Computed values

When an ordered monolayer of the thiol C18H38S (R-SH → RS* + H*, R = octadecyl, H* on a surface anion) on bare monoclinic ZrO2(001) substrate (1-molecule cell, 3.73 molecules/nm²) is calculated with r2SCAN+rVV10 on rev-vdW-DF2 geometries (remark: not checked against measurements; the surface may rebuild to a lower form), the average reaction energy per adsorbate (uncoated surface and gas as reference, negative = favourable) is -3.18 eV.